DFT results

| compound | system | theory | remark | result |
|---|---|---|---|---|
| Co-site Si at the commensurate B20 CoSi(001)/TiN(111) heterointerface, Ti-terminated on the TiN side | interface area per antisite atom 1.15 nm², commensurate at 6:15 surface cells, 0° twist, TiN strains 1.5% / -2.4% | DFT-r2SCAN | this method missed its lab check; an idealized interface, with no sites tried inside the TiN; the host has moments that may be an artifact; the interface was relaxed in a higher electronic state; the conductor would break within itself first | Rice–Wang change in the work of separation per antisite atom on the TiN fracture surface (negative if embrittling) -0.41 eV; work-of-separation change per unit area with the antisite atom on the TiN fracture surface -0.06 J/m² |
| Ni substituting for Si at the (101) twin boundary in MnP-type NiSi | one antisite atom per 1.01 nm² | RPBE | not checked against measurements; the fracture surfaces are metastable | Rice-Wang change in work of separation per antisite atom, with the antisite atom at its most stable site on either fracture surface (negative = embrittling) -0.51 eV |
| Al substituting for Sc at the coincidence interface of Al3Sc(111) with two sheets of graphene | area per antisite: 0.87 nm², matched surface cells: 3:16, rotation: 30°, graphene strain: 1.8% and 1.8% | r2SCAN+rVV10 | the same calculation in r2SCAN missed its lab check; an idealized interface, with no sites tried inside the graphene | Rice–Wang change in the work of separation per antisite atom on the Al3Sc fracture surface (negative if embrittling) 0.02 eV; work-of-separation change per unit area with the antisite atom on the Al3Sc fracture surface 0.00 J/m² |
| Ni substituting for Al at the Σ5 (210)[001] symmetric tilt grain boundary in CsCl-type NiAl | one antisite atom per 0.73 nm² | DFT-r2SCAN | not checked against measurements; the host has moments that may be an artifact | Rice-Wang change in reversible work of separation per antisite atom (negative if embrittling), with no redistribution of the antisite atom after cleavage 0.74 eV; change in the work of separation per area (antisite atom left where the cleavage finds it) 0.16 J/m²; free-surface segregation energy from a substitutional site in bulk NiAl (negative if bound) (antisite atom left where the cleavage finds it) 0.40 eV |